DFT results

An O atom (bonded to 2 Ga and 1 Zn; 2.80 Å from the defect) at an O vacancy holding two H (charge +2; as one H on metal and a hydroxyl; the missing O was bonded to 2 In and 1 Zn; nearest metals In at 2.0 Å, Zn at 2.5 Å, Zn at 2.8 Å, Zn at 3.7 Å and Ga at 4.0 Å) in amorphous InGaZnO4 of low density (4.75 g/cm³) was studied in r2SCAN meta-GGA (remark: such values missed their lab check; a learned potential made the glass; includes a lasting rearrangement of the glass), where its ¹⁷O C_Q equals 4.04 MHz and its EFG asymmetry parameter η equals 0.76.